r2SCAN run on non-crystalline In-Zn oxide of metal composition In:Zn = 1:2, In atom (with a share of the trapped electrons; neighbours O at 2.20, 2.21 and 2.23 Å; H at 2.44 Å; nearest metal In at 2.96 Å; 1.91 Å from the defect) at an O vacancy holding one H (charge -1; as H on metal; the missing O was bonded to 4 In; nearest metals In at 1.9 Å, In at 2.2 Å, In at 2.3 Å, In at 2.7 Å and Zn at 2.9 Å) (remark: a learned potential made the glass; it may ionize in a larger cell; metals trap two of the electrons, and in HSE06 such forms are almost never as stable as charge +1) finished: gain ΔNs in sphere-integrated s-state occupation, referenced to the same atom in the defect-free system = 0.22
r2SCAN run on non-crystalline In-Ga oxide of metal composition In:Ga = 1:1, Ga atom (with a share of the trapped electrons; neighbours O at 1.92, 1.99, 2.06 and 2.16 Å; nearest metal Ga at 2.56 Å; 1.7 Å from the defect) at an O vacancy (charge 0; the missing O was bonded to 1 In and 2 Ga; nearest metals Ga at 1.7 Å, Ga at 1.7 Å, In at 2.5 Å, In at 2.9 Å and Ga at 3.2 Å) (remark: a learned potential made the glass) finished: gain ΔNs in sphere-integrated s-state occupation, referenced to the same atom in the defect-free system = 0.09
r2SCAN run on amorphous oxide with a metal composition of In:Ga:Zn = 1:2:1, In atom (with a share of the trapped electrons; neighbours O at 2.11, 2.13, 2.31 and 2.50 Å; nearest metal In at 2.92 Å; 2.64 Å from the defect) at interstitial H (charge -1; as a hydroxyl; nearest metals In at 2.5 Å, In at 2.6 Å, In at 2.6 Å, Ga at 2.9 Å and In at 3.0 Å) (remark: a learned potential made the glass; it may ionize in a larger cell; metals trap two of the electrons, and in HSE06 such forms are almost never as stable as charge +1; includes a lasting rearrangement of the glass) finished: gain ΔNs in sphere-integrated s-state occupation, referenced to the same atom in the defect-free system = 0.18
r2SCAN run on amorphous oxide with a metal composition of In:Ga:Zn = 1:3:2, Ga atom (with a share of the trapped electrons; neighbours O at 1.87, 1.90 and 1.91 Å; nearest metal Zn at 2.51 Å; 3.59 Å from the defect) at an O vacancy holding one H (charge -1; as H on metal; the missing O was bonded to 2 In, 1 Ga and 1 Zn; nearest metals In at 2.0 Å, In at 2.2 Å, Ga at 2.2 Å, Zn at 2.3 Å and Ga at 3.5 Å) (remark: a learned potential made the glass; metals trap two of the electrons, and in HSE06 such forms are almost never as stable as charge +1) finished: gain ΔNs in sphere-integrated s-state occupation, referenced to the same atom in the defect-free system = 0.08
r2SCAN run on amorphous-phase InGaZnO4, In atom (with a share of the trapped electrons; neighbours O at 2.18, 2.19, 2.21, 2.24 and 2.40 Å; nearest metal In at 2.81 Å; 5.38 Å from the defect) at interstitial H (charge -1; as a hydroxyl; nearest metals Zn at 2.2 Å, Zn at 2.3 Å, Ga at 2.4 Å, In at 2.7 Å and In at 3.0 Å) (remark: a learned potential made the glass; it may ionize in a larger cell; metals trap two of the electrons, and in HSE06 such forms are almost never as stable as charge +1; includes a lasting rearrangement of the glass) finished: gain ΔNs in sphere-integrated s-state occupation, referenced to the same atom in the defect-free system = 0.10
r2SCAN run on amorphous-phase Ga2O3, Ga atom (with a share of the trapped electrons; neighbours O at 1.84, 1.90 and 1.96 Å; nearest metal Ga at 2.46 Å; 4.71 Å from the defect) at an O vacancy holding one H (charge -1; as H on metal; the missing O was bonded to 3 Ga; nearest metals Ga at 1.7 Å, Ga at 1.8 Å, Ga at 2.5 Å, Ga at 3.0 Å and Ga at 3.7 Å) (remark: a learned potential made the glass; metals trap two of the electrons, and in HSE06 such forms are almost never as stable as charge +1) finished: gain ΔNs in sphere-integrated s-state occupation, referenced to the same atom in the defect-free system = 0.10
r2SCAN run on amorphous oxide with a metal composition of In:Ga:Zn = 3:1:2, In atom (with a share of the trapped electrons; neighbours O at 2.19, 2.19 and 2.23 Å; H at 2.33 Å; nearest metal In at 3.02 Å; 2.1 Å from the defect) at an O vacancy holding one H (charge -1; as H on metal; the missing O was bonded to 2 In, 1 Ga and 1 Zn; nearest metals Zn at 1.9 Å, Ga at 2.0 Å, In at 2.1 Å, In at 2.4 Å and Ga at 3.4 Å) (remark: a learned potential made the glass; it may ionize in a larger cell; metals trap two of the electrons, and in HSE06 such forms are almost never as stable as charge +1) finished: gain ΔNs in sphere-integrated s-state occupation, referenced to the same atom in the defect-free system = 0.16
r2SCAN run on amorphous In-Ga-Zn oxide (In:Ga:Zn = 2:1:2), In atom (with a share of the trapped electrons; neighbours O at 2.15, 2.15, 2.17 and 2.20 Å; nearest metal Zn at 2.73 Å; 1.88 Å from the defect) at an O vacancy (charge 0; the missing O was bonded to 1 In, 1 Ga and 2 Zn; nearest metals Zn at 1.5 Å, Ga at 1.7 Å, In at 1.9 Å, Zn at 2.6 Å and Zn at 3.6 Å) (remark: a learned potential made the glass) finished: gain ΔNs in sphere-integrated s-state occupation, referenced to the same atom in the defect-free system = 0.06
r2SCAN run on amorphous oxide with a metal composition of In:Ga:Zn = 2:1:1, In atom (with a share of the trapped electrons; neighbours O at 2.19, 2.20, 2.23 and 2.25 Å; nearest metal In at 2.89 Å; 4.91 Å from the defect) at interstitial H (charge -1; as a hydroxyl; nearest metals Ga at 2.4 Å, Ga at 2.7 Å, In at 2.7 Å, Ga at 2.8 Å and Ga at 3.1 Å) (remark: a learned potential made the glass; the structure isn't a minimum in HSE06; it may ionize in a larger cell; metals trap two of the electrons, and in HSE06 such forms are almost never as stable as charge +1) finished: gain ΔNs in sphere-integrated s-state occupation, referenced to the same atom in the defect-free system = 0.09
r2SCAN run on amorphous In-Ga-Zn oxide (In:Ga:Zn = 5:1:3), In atom (with a share of the trapped electrons; neighbours O at 2.18, 2.19, 2.28, 2.31 and 2.52 Å; nearest metal In at 2.91 Å; 1.89 Å from the defect) at an O vacancy holding one H (charge -1; as H on metal; the missing O was bonded to 2 In, 1 Ga and 1 Zn; nearest metals In at 1.8 Å, In at 1.9 Å, In at 2.7 Å, In at 3.3 Å and Ga at 3.6 Å) (remark: a learned potential made the glass; it may ionize in a larger cell; metals trap two of the electrons, and in HSE06 such forms are almost never as stable as charge +1) finished: gain ΔNs in sphere-integrated s-state occupation, referenced to the same atom in the defect-free system = 0.12
r2SCAN run on amorphous oxide with a metal composition of In:Ga:Zn = 1:1:4, In atom (with a share of the trapped electrons; neighbours O at 2.10, 2.20, 2.30 and 2.42 Å; nearest metal Zn at 2.58 Å; 3.84 Å from the defect) at interstitial H (charge -1; as a hydroxyl; nearest metals Zn at 2.4 Å, Zn at 2.5 Å, Ga at 2.5 Å, Ga at 2.8 Å and In at 3.2 Å) (remark: a learned potential made the glass; it may ionize in a larger cell; metals trap two of the electrons, and in HSE06 such forms are almost never as stable as charge +1; includes a lasting rearrangement of the glass) finished: gain ΔNs in sphere-integrated s-state occupation, referenced to the same atom in the defect-free system = 0.14
r2SCAN run on non-crystalline Ga-Zn oxide of metal composition Ga:Zn = 1:1, Ga atom (with a share of the trapped electrons; neighbours O at 1.87, 1.90 and 1.94 Å; nearest metal Ga at 2.38 Å; 2.24 Å from the defect) at interstitial H (charge -1; as a hydroxyl; nearest metals Ga at 2.2 Å, Ga at 2.4 Å, Zn at 2.4 Å, Zn at 2.6 Å and Zn at 2.7 Å) (remark: a learned potential made the glass; metals trap two of the electrons, and in HSE06 such forms are almost never as stable as charge +1; includes a lasting rearrangement of the glass) finished: gain ΔNs in sphere-integrated s-state occupation, referenced to the same atom in the defect-free system = 0.09
r2SCAN run on amorphous oxide with a metal composition of In:Ga:Zn = 3:1:1, Ga atom (with a share of the trapped electrons; neighbours O at 1.86, 1.88 and 1.95 Å; nearest metal Zn at 2.34 Å; 2.62 Å from the defect) at interstitial H (charge -1; as a hydroxyl; nearest metals Zn at 2.3 Å, Zn at 2.4 Å, Ga at 2.5 Å, Ga at 2.6 Å and In at 2.6 Å) (remark: a learned potential made the glass; it may ionize in a larger cell; metals trap two of the electrons, and in HSE06 such forms are almost never as stable as charge +1) finished: gain ΔNs in sphere-integrated s-state occupation, referenced to the same atom in the defect-free system = 0.13
r2SCAN run on amorphous-phase In2O3, In atom (with a share of the trapped electrons; neighbours O at 2.16, 2.20, 2.27 and 2.33 Å; nearest metal In at 2.85 Å; 4.42 Å from the defect) at interstitial H (charge -1; as a hydroxyl; nearest metals In at 2.2 Å, In at 2.4 Å, In at 2.5 Å, In at 3.0 Å and In at 3.4 Å) (remark: a learned potential made the glass; it may ionize in a larger cell; metals trap two of the electrons, and in HSE06 such forms are almost never as stable as charge +1) finished: gain ΔNs in sphere-integrated s-state occupation, referenced to the same atom in the defect-free system = 0.17
r2SCAN run on non-crystalline In-Ga oxide of metal composition In:Ga = 1:5, In atom (with a share of the trapped electrons; neighbours O at 2.09, 2.21, 2.27 and 2.51 Å; nearest metal In at 2.77 Å; 4.6 Å from the defect) at interstitial H (charge -1; as a hydroxyl; nearest metals Ga at 2.4 Å, Ga at 2.7 Å, In at 2.7 Å, Ga at 2.9 Å and Ga at 3.6 Å) (remark: a learned potential made the glass; metals trap two of the electrons, and in HSE06 such forms are almost never as stable as charge +1; includes a lasting rearrangement of the glass) finished: gain ΔNs in sphere-integrated s-state occupation, referenced to the same atom in the defect-free system = 0.13
r2SCAN run on amorphous oxide with a metal composition of In:Ga:Zn = 2:1:3, In atom (with a share of the trapped electrons; neighbours O at 2.14, 2.21 and 2.30 Å; nearest metal Zn at 2.83 Å; 2.73 Å from the defect) at interstitial H (charge -1; as a hydroxyl; nearest metals Zn at 2.5 Å, Zn at 2.5 Å, Zn at 2.6 Å, In at 2.7 Å and In at 2.7 Å) (remark: a learned potential made the glass; metals trap two of the electrons, and in HSE06 such forms are almost never as stable as charge +1; includes a lasting rearrangement of the glass) finished: gain ΔNs in sphere-integrated s-state occupation, referenced to the same atom in the defect-free system = 0.22